With r2SCAN, we obtain for cubic Mg₄Pd₇Sb₄ [No. 215] a density ρ of 8.22 g/cm^3, an atomisation energy per atom of 3.64 eV per atom and a N(EF) of 0.304 per eV per atom.

With r2SCAN, we obtain for monoclinic Ba₃La₂Sb₄ [No. 14] a density ρ of 5.65 g/cm^3, an E_compound − E_competing phases of 28 meV atom⁻¹ and an atomisation energy per atom of 4.08 eV per atom.

With r2SCAN, we obtain for PtGe3 [P-3m1] a density ρ of 8.67 g/cm^3, an E_compound − E_competing phases of 39 meV atom⁻¹, an atomisation energy per atom of 4.55 eV per atom and a N(EF) of 0.20 per eV per atom.

Calculations on tetragonal FeGa₂Ge [No. 136] with r2SCAN yield a density ρ of 7.04 g/cm^3, an E_compound − E_competing phases of 118 meV atom⁻¹, an atomisation energy per atom of 3.52 eV per atom and a N(EF) of 0.26 per eV per atom.

With r2SCAN, we obtain for orthorhombic Zr₂SiN₄ [No. 64] a density ρ of 5.20 g/cm^3, an E_compound − E_competing phases of 0 meV atom⁻¹ and an atomisation energy per atom of 6.66 eV per atom.

With r2SCAN, we obtain for ThCr2Si2-type LaNi₂As₂ a density ρ of 7.78 g/cm^3, an atomisation energy per atom of 4.69 eV per atom and a N(EF) of 0.50 per eV per atom.

Calculations on ScCoB4 [Cmmm] with r2SCAN yield a density ρ of 4.76 g/cm^3, an atomisation energy per atom of 6.24 eV per atom and a N(EF) of 0.265 per eV per atom.

Calculations on La3Au5Si2 [P-6m2] with r2SCAN yield a density ρ of 10.37 g/cm^3, an E_compound − E_competing phases of 45 meV atom⁻¹, an atomisation energy per atom of 4.65 eV per atom and a N(EF) of 0.50 per eV per atom.

With r2SCAN, we obtain for monoclinic silver aluminate [No. 10] a density ρ of 4.73 g/cm^3 and an atomisation energy per atom of 4.99 eV per atom.

With r2SCAN, we obtain for orthorhombic Ta₃Si [No. 62] a density ρ of 14.15 g/cm^3, an atomisation energy per atom of 7.62 eV per atom and a N(EF) of 0.348 per eV per atom. Measurements on Ta3Si (PTi3 type, P42/n) find a density of 14.11 g/cm³.

Calculations on orthorhombic Mn₃FeIr₂ [No. 74] with r2SCAN yield a density ρ of 12.50 g/cm^3, an E_compound − E_competing phases of 48 meV atom⁻¹, an atomisation energy per atom of 5.08 eV per atom and a N(EF) of 0.50 per eV per atom.

Calculations on monoclinic Ru₂IrO₇ [No. 9] with r²SCAN+rVV10 yield a density ρ of 8.07 g/cm^3, an E_compound − E_competing phases of 32 meV atom⁻¹, an atomisation energy per atom of 5.12 eV per atom and a N(EF) of 0.46 per eV per atom.

Calculations on tetragonal Cu₃Ga [No. 139] (no spin) with r2SCAN yield a density ρ of 8.91 g/cm^3, an atomisation energy per atom of 3.73 eV per atom and a N(EF) of 0.278 per eV per atom.

Calculations on orthorhombic ScSi₃ [No. 63] with r2SCAN yield a density ρ of 2.82 g/cm^3, an E_compound − E_competing phases of 166 meV atom⁻¹, an atomisation energy per atom of 4.78 eV per atom and a N(EF) of 0.34 per eV per atom.

With r2SCAN, we obtain for monoclinic Mg₃RuO₅ [No. 8] a density ρ of 4.45 g/cm^3, an E_compound − E_competing phases of 41 meV atom⁻¹, an atomisation energy per atom of 5.19 eV per atom and a N(EF) of 0.09 per eV per atom.

Calculations on monoclinic Ca₂CuInGeAs [No. 11] with r2SCAN yield a density ρ of 5.17 g/cm^3, an atomisation energy per atom of 3.53 eV per atom and a N(EF) of 0.225 per eV per atom.

With r2SCAN, we obtain for rhombohedral Fe₃Ge₂ [No. 166] a density ρ of 7.53 g/cm^3, an E_compound − E_competing phases of 24 meV atom⁻¹, an atomisation energy per atom of 4.39 eV per atom and a N(EF) of 0.51 per eV per atom.

With r²SCAN+U+rVV10, we obtain for YFeO2(AsO4) [P-1] a density ρ of 5.21 g/cm^3 and an E_compound − E_competing phases of 151 meV atom⁻¹.

Calculations on tetragonal BaMn₄N₃ [No. 123] with r2SCAN yield a density ρ of 6.22 g/cm^3, an E_compound − E_competing phases of 227 meV atom⁻¹, an atomisation energy per atom of 4.05 eV per atom and a N(EF) of 0.26 per eV per atom.

With r²SCAN+rVV10, we obtain for orthorhombic Er(OH)Se [No. 62] a density ρ of 6.94 g/cm^3 and an E_compound − E_competing phases of -11 meV atom⁻¹.

With r2SCAN, we obtain for PaBN [Cmcm] a density ρ of 11.70 g/cm^3, an atomisation energy per atom of 7.13 eV per atom and a N(EF) of 0.66 per eV per atom.

With r2SCAN, we obtain for orthorhombic Be₂BCN [No. 59] a density ρ of 2.51 g/cm^3, an E_compound − E_competing phases of 250 meV atom⁻¹ and an atomisation energy per atom of 5.71 eV per atom.

Calculations on linzhiite (iron disilicide) with r2SCAN yield a density ρ of 5.06 g/cm^3, an atomisation energy per atom of 4.88 eV per atom and a N(EF) of 0.301 per eV per atom. Measurements on it find a density of 4.74 g/cm³ (tetragonal, 298 K).

With r2SCAN, we obtain for tetragonal Lu₂Zn₂O₅ [No. 88] a density ρ of 8.05 g/cm^3 and an atomisation energy per atom of 5.67 eV per atom.